{"formula": "the aqueous oxidation of the Si-H bond of Si(OSiH3)(SiH3)2-H (a cluster model of silicon's native oxide) by H2O2 with HF", "case": "3 further explicit waters, etchant at 1 mol/L, its parts already together, multistep oxidation", "xc": "r2SCAN-D4/SMD//B3LYP-D4", "remark": "this method missed its lab check", "Gibbs free energy of association of the separated reactants into the reactant complex at 25 °C [kJ/mol]": 28.8, "G(TS1) − ΣG(isolated reactants) at 25 °C (Si–O bond formation and 3 H transfers) [kJ/mol]": 64.2, "free energy of the adduct intermediate relative to the isolated reactants at 25 °C [kJ/mol]": 69.1, "ΔG‡ of TS2 for H transfer with O–H formation, Si–H cleavage and O–O cleavage at 25 °C, measured from the separated reactants [kJ/mol]": 56.9, "ΔG(separated reactants → product complex) at 25 °C [kJ/mol]": -419.5}
{"formula": "aqueous cleavage of the Si-C bond of SiF3-CH=CH2 (a cluster model of a low-k film, as made or after a plasma) by HF", "case": "associative attack at 1 molar etchant, with 3 more water molecules included explicitly", "xc": "r2SCAN-D4/SMD//B3LYP-D4", "remark": "this method missed its lab check", "Gibbs free energy of association of the separated reactants into the reactant complex at 25 °C [kJ/mol]": 31.6, "free energy of the adduct intermediate relative to the isolated reactants at 25 °C [kJ/mol]": 9.6, "Gibbs energy at 25 °C of the second activated complex (Si–C bond scission and 2 hydrogen transfers) taking the separated reactants as zero [kJ/mol]": 86.1, "ΔG(separated reactants → product complex) at 25 °C [kJ/mol]": -82.4}